Calculated properties

compound	system	method	remark	log10 of the uptake rate on Co(0001) over that on SiOCH (250 °C)	log10 of the uptake rate on Co(0001) over that on SiOCH (350 °C)
clean Co(0001) vs. SiOCH modelled as methylated a-SiO2 with 2.8 Si-CH3/nm² and 1.4 OH/nm²	initial uptake of bis(ethylcyclopentadienyl)ruthenium after the inhibitor 3-hexyne (100 Pa; a layer with a one-molecule gap in each cell wherever it stays), 10 Pa precursor partial pressure	transition-state theory on r2SCAN+rVV10 (no better than guessing on published processes)	this method missed its lab check on sticking probabilities; first steps on ideal surfaces, not a film's selectivity; one patch of a glass that a learned potential made; the slab may have a lower form; this approach missed its lab check on selectivity; uptake on Co(0001) is rough; uptake on SiOCH may be too high	11.8	9.1